DFT results

crystal  system  theory  average distance between the defect P atom and 5 neighboring Ga atoms [Å]  total spin moment m_spin [μB]
gallium(III) nitride (GaN)  P_N–Ga_i center, charge state +1, C1 symmetry  DFT-r2SCAN  2.277  0